Computed values

C2NbZr (R-3m, #166)
functional: PBEsol, quasi-harmonic to first order
mean linear thermal expansivity at 300 K calculated with the PBEsol functional: 5.6 ×10⁻⁶ K⁻¹
mean linear CTE (300–1000 K, PBEsol): 6.8 ×10⁻⁶ K⁻¹
mode-averaged Grüneisen parameter at 300 K calculated with the PBEsol functional: 1.75

DyMg4CuAg4 (P4mm)
functional: PBEsol, quasi-harmonic to first order
mean linear thermal expansivity at 300 K calculated with the PBEsol functional: 20.5 ×10⁻⁶ K⁻¹
mode-averaged Grüneisen parameter at 300 K calculated with the PBEsol functional: 1.94
(∂P/∂T)_V at 300 K from PBEsol: 4.26 MPa/K

Si2Zr3 (P4/mbm, #127)
functional: PBEsol, quasi-harmonic to first order
mean linear thermal expansivity at 300 K calculated with the PBEsol functional: 7.1 ×10⁻⁶ K⁻¹
mean linear CTE (300–1000 K, PBEsol): 7.9 ×10⁻⁶ K⁻¹
mode-averaged Grüneisen parameter at 300 K calculated with the PBEsol functional: 1.43
(∂P/∂T)_V at 300 K from PBEsol: 2.97 MPa/K

LaPRh (P6_3/mmc, #194)
functional: PBEsol, quasi-harmonic to first order
mean linear thermal expansivity at 300 K calculated with the PBEsol functional: 8.7 ×10⁻⁶ K⁻¹
mean linear CTE (300–1000 K, PBEsol): 9.1 ×10⁻⁶ K⁻¹
mode-averaged Grüneisen parameter at 300 K calculated with the PBEsol functional: 1.58
(∂P/∂T)_V at 300 K from PBEsol: 3.13 MPa/K